Calculated properties

Compound & Symmetry & Case & Functional & Remark & Result \\
\hline
bare Ir(111) surface & - & C atom (bonded to 2 H, N and C; C-N 1.46 Å, C-C 1.52 Å) of intact adsorbed Zr(NEtMe)4, coverage 0.63 per nm² & RPBE ΔSCF on r²SCAN+rVV10 geometries & its lab check passed, but had no case like this & C 1s core-level binding energy (CLBE, Fermi-level reference, aligned to one measured peak) 284.73 eV \\
gas-phase dissociation PCl2(hmds)⁺ → PCl(hmds) + Cl⁺ & - & hmds: bis(trimethylsilyl)amido & ωB97M-V//ωB97X-D3(BJ) & not checked against measurements & dissociation energy D_0 8.23 eV \\
3C-SiC & No. 216 & Au_Si, net spin 3 μB at charge 0 and 2 μB at charge -1 & DD-r²SCAN & the spin is unsure & mass-weighted atomic displacement between the relaxed 0 and -1 charge states 1.12 amu^½ Å; largest atomic displacement between the 0 and -1 charge states 0.06 Å \\
[Ba(C₃H₂O₄)(OH)(H₂O)₅]- (solvent: water) & - & distorted capped trigonal prismatic, singlet, ligand bound by 1 carboxyl O; ligand, in any protonation state: malonate & B3LYP-D4/C-PCM with no outer waters & - & highest harmonic frequency 3850 1/cm \\
amorphous GeS₂ network & - & reaction Ge-S + H2 → Ge-H + H-S of one molecule with one Ge-S bond, at one 2.14 Å bond picked for a low product, with the attacked Ge bonded to 3 S, and the leaving S to 2 Ge at an angle of 104° to the bond & r²SCAN+rVV10 & a learned potential made the glass; the attacked bond doesn't fully break & zero-point energy correction to the transition-state energy relative to the free gas and the empty glass 0.05 eV; ZPE correction to ΔE_rxn (relative to the separated gas molecule and glass) 0.16 eV \\
CC(O)O* → CO₂* + C* on O/Ru(101̄5) (O precoverage = 14.8 nm⁻²) & - & 1.35 nm² cell & harmonic transition-state theory on r²SCAN+rVV10//rev-vdW-DF2 & the same calculation in rev-vdW-DF2 missed its lab check on clean surfaces' barriers; the surface itself rearranges; the layer rearranges into a higher form than its reference, and a lower one may exist; the search may have missed a lower arrangement of the layer & 300 °C reverse rate constant per site at unit coverages, log10(k/s⁻¹) -7.5 \\
perovskite SrZrO₃ with 1 Sr substituting for Zr and 1 O vacancy per 8 formula units & - & lowest arrangement found, stress-free, space group P1, pseudocubic axes a ≤ b ≤ c & LDA & not checked against measurements; includes local shifts around the defects & site-averaged Zr polar displacement δa 0.062 Å; average polar displacement of Zr along b 0.018 Å; polar displacement parallel to c averaged over zirconium sites 0.037 Å \\
bare Si(111), with adatoms and rest atoms (2×2) & - & surface Si atom (bonded to 4 Si; 1.9 Å below the adsorbate-free surface's top heavy atom; one of 2 alike) beside reacted InMe3 (split into CH3In (on Si) and 2 × CH3 (on Si)), coverage 0.65 per nm² & HSE06 ΔSCF on r²SCAN+rVV10 geometries & its lab check passed, but had no case like this; the real surface's full reconstruction is left out; other products may be lower & BE(Si 2p3/2) relative to E_vac of the surface prior to adsorption (single-line experimental calibration) 103.87 eV; Si 2p3/2 chemical shift referenced to the substrate's own Si 2p3/2 line -0.23 eV \\
CuAu-I ordered InGaAs₂ & - & Fe_Ga, an ordered alloy, in its lowest form at each charge & HSE06 & not checked against measurements & change in defect formation energy at -1.5% volumetric strain under hydrostatic deformation, charge state -1, Fermi level at the VBM 2 meV; change in defect formation energy at +1.5% volumetric strain under hydrostatic deformation, charge state -1, Fermi level at the VBM -3 meV; E_form(ε_biax = -2%) − E_form(ε_biax = 0), (001) plane, q = -1, EF = EV -34 meV; E_form(ε_biax = +2%) − E_form(ε_biax = 0), (001) plane, q = -1, EF = EV -23 meV; change in defect formation energy at -1% strain under uniaxial stress along [100] of the tetragonal cell for charge state -1, Fermi level at the VBM -45 meV; change in defect formation energy at +1% strain under uniaxial stress along [100] of the tetragonal cell for charge state -1, Fermi level at the VBM -31 meV \\
Be on Ni's site in amorphous Ni60Nb40 & - & mean over sites & PBEsol on r²SCAN geometries & not checked against measurements; a learned potential made the glass; only 2 sites gave a value; sites were chosen for an easy hop of the host's atom & hopping barrier to a neighbouring vacant Ni site 0.15 eV \\
amorphous In-Ga-Zn-O (In:Ga:Zn = 1:2:1) & - & In atom (bonded to 5 O; 3.64 Å from the defect) at an O vacancy holding two H (charge +2; as one H on metal and a hydroxyl; the missing O was bonded to 2 Ga and 1 Zn; nearest metals Ga at 1.6 Å, Zn at 2.7 Å, Ga at 2.8 Å, Ga at 2.8 Å and Ga at 3.1 Å) & r2SCAN & such values missed their lab check, which had only other elements; a learned potential made the glass & C_Q (e²qQ/h) of ¹¹⁵In 134 MHz; asymmetry parameter η of the electric field gradient tensor 0.88 \\
silicon (space group Fd-3m) substitutionally doped with vanadium to 7.7×10²⁰ atoms/cm³ (1.56 atomic percent) & - & periodic array of neutral dopants, at the undoped r2SCAN lattice, no spin-orbit coupling & LAK on r²SCAN geometries & not checked against measurements & first moment of the minority-spin V d-derived conduction-band level, measured from the VBM 1.82 eV; lowest energy of the minority-spin V d-like level lying in the conduction band, measured from the valence-band maximum 1.24 eV; upper edge of the minority-spin V d resonance in the conduction band relative to the VBM 2.70 eV; occupied fraction of the V d-derived minority-spin level inside the conduction band 0.0 %; V character of the minority-spin V d resonance in the conduction band 52 % \\
alpha-quartz SiO₂ & No. 154 & (Hᵢ–Zr_Si) defect complex, net spin 1 μB at charge 0 and 0 μB at charge -1, in a metastable form at charge -1 & DD-r²SCAN & one charge is never the lowest (negative U); one vibration describes it poorly; such values missed their lab check & mean number of phonons emitted (Huang–Rhys factor) on relaxing in charge state 0 from the charge -1 geometry 70; effective phonon energy at charge 0, 0/-1 configuration coordinate 45 meV; mean number of phonons emitted (Huang–Rhys factor) on relaxing in charge state -1 from the charge 0 geometry 67; effective phonon energy at charge -1, 0/-1 configuration coordinate 42 meV; emission bandwidth at 0 K for hole capture by a center of charge -1 0.54 eV \\
C-type La₂O₃ & - & S_O & DD-RSH-CAM & a further charge may be stable & highest stable defect charge state 6 e; lowest stable defect charge state -1 e \\
(Zn, Hf)-codoped w-GaN with Zn on 8.33% and Hf on 8.33% of cation sites & - & (0001) film at +2% biaxial strain, one quasi-random Ga40Zn4Hf4N48 cell, uniform polarization reversal through the layered hexagonal structure & r²SCAN+rVV10 & - & volume per cation site (TS) 22.61 Å3; axial ratio c/a at the transition state 1.474; computed Eg (at the transition state) 1.79 eV \\
aqueous conversion of [Mn(C10H12N2O8)(H2O)]²⁻ (pentagonal bipyramidal, sextet, ligand bound by 2 amine N and 4 carboxyl O) to [Mn(C10H12N2O8)]²⁻ (octahedral, sextet, ligand bound by 2 amine N and 4 carboxyl O) & - & balanced by liquid water; ligand, in any protonation state: ethylenediaminetetraacetate & r²SCAN-D4/SMD//B3LYP-D4 with no outer waters & not checked against measurements & standard ΔG at 25 °C -1.2 kJ mol⁻¹ \\
o-HfO₂ & No. 29 & C_O, charge +2, at a 4-fold site of O, C1 symmetry, local vibrational mode: the 2nd highest of 2, an asymmetric O-C-Hf stretch & r2SCAN & may lie within the host's longitudinal optical band & KE(defect C)/KE(mode) 0.72; fraction of the mode's kinetic energy on one O atom 1.51 Å from the defect C atom 0.15 \\
oxygen vacancy in amorphous In–Al–Zn–O (In:Al:Zn = 3:1:2) & - & Fermi level at the conduction band minimum, against ½O2 & r2SCAN & a learned potential made the glass; not checked against measurements & std. dev. of formation energy over sites, q = +2 0.67 eV \\
amorphous oxide of In and Zn in the atomic ratio 1:1 & - & In atom (bonded to 4 O; 3.60 Å from the defect) at interstitial H (charge -1; as a hydroxyl; nearest metals Zn at 2.6 Å, Zn at 2.6 Å, In at 2.7 Å, In at 2.7 Å and Zn at 3.0 Å) & LAK on r²SCAN geometries & such values missed their lab check, which had only other elements; a learned potential made the glass; it may ionize in a larger cell; metals trap two of the electrons, and in HSE06 such forms are almost never as stable as charge +1; includes a lasting rearrangement of the glass & C_Q (e²qQ/h) of ¹¹⁵In 322 MHz \\
a free-standing (100) film of 6 cation layers cut from polar orthorhombic (Pca21) HfO2 & - & polar axis c, 1×2 cell, bare, doped with 1 La for Hf and 1 F for O per 51 Å² cell, dopants in the second cation layer & PBEsol on r²SCAN+rVV10 geometries & not checked against measurements & La substitution energy, hexagonal La₂O₃ and HF consumed and monoclinic HfO₂ and H₂O produced -0.402 eV per La; dopant-induced shift in the vacuum-level step ΔE_vac (dopant side minus far side) -0.30 eV \\
In in place of one Si atom in the top plane of the Si/Ti-terminated TiSi(210) surface & - & axes b < c < a & RPBE on rescaled rev-vdW-DF2 geometries & the same calculation in rev-vdW-DF2 missed its lab check on pure metals & ΔE for host + InH₃(g) → host with In in place of one Si + 3/2 H₂(g) + Si(s) -0.64 eV; energy of the impurity at this site relative to the same kind of site 5.0 Å deep (negative means more stable here) -1.32 eV \\
perovskite-type SrZrO₃ co-doped on the Zr sublattice with 1 In and 1 Nb per 8 formula units & - & lowest arrangement found, stress-free, space group P-1 & PBEsol & not checked against measurements & lowest Γ-point optical phonon frequency (40-atom cell, no LO-TO splitting) 67 1/cm; highest long-wavelength optical phonon frequency (40-atom cell, no longitudinal-transverse splitting) 777 1/cm \\
the reaction Rh(CH2CHCHCH2)(Cp)* → Rh(CH2CHCHCH2)* + (Cp)* on Rh(111) precovered with 5.7 NH per nm² & - & 1.57 nm² cell & r²SCAN+rVV10//rev-vdW-DF2 & the same calculation in rev-vdW-DF2 missed its lab check on clean surfaces' barriers; an adsorbate's ring lies on the surface, and has nearly left its metal; an adsorbed state may be short-lived; the slab's lower magnetic state isn't used & activation energy (Ea) relative to the adsorbed reactant state 0.10 eV \\
R3m phase of InGaZnO₄ with thallium impurities occupying 6.25% of the gallium lattice sites (7.7×10²⁰ per cm³) & - & crystal with Ga and Zn in separate layers, periodic array of neutral dopants, at the undoped r2SCAN lattice, no spin-orbit coupling & LAK on r²SCAN geometries & not checked against measurements & dopant scattering strength for electrons 1.09 eV from the band edge at scattering vector 0.60 Å⁻¹, as rms matrix element times cell volume 220 eV Å³ \\